Task: estimate the TASK on r2SCAN geometries result for GaAlAs2 (P-4m2) with Zn on 12.5% of the Ga sites (1.4×10²¹ cm⁻³) (ordered alloy, periodic array of neutral dopants, at the undoped r2SCAN lattice, no spin-orbit coupling) (remark: not checked against measurements).
Answer: rms hole–defect scattering matrix element of the dopant multiplied by supercell volume Ω, for q = 0.78 Å⁻¹ at 0.23 eV from the valence band maximum 69 eV Å³